Computed values

formula & system & functional & remark & result \\
\hline
amorphous Al2O3 with 7.2 OH per nm² & MoCl5 adsorbed on a full inhibitor layer of trichloro(propyl)silane (bound by Si(nPr)Cl3 + H* → SiC3H7Cl2* + HCl; 2.7 per nm²), less one molecule per cell,, 1.11 nm² cell, gas at 10 Pa & transition-state theory on optB88-vdW//r²SCAN+rVV10 & not checked against measurements; one patch of a glass that a learned potential made; the slab has a lower form; with estimated vibrations & log10(equilibrium coverage) of the molecularly adsorbed species at 400 °C, as a fraction of sites and with reactions neglected -3.6 \\
NbF* → Nb* + F* on Si-terminated NbSi2(10-12) & - & r²SCAN+rVV10//rev-vdW-DF2 & this method puts whole depositions too far uphill; the surface itself rearranges & surface reaction energy ΔE, each adsorbate in its own cell 0.60 eV \\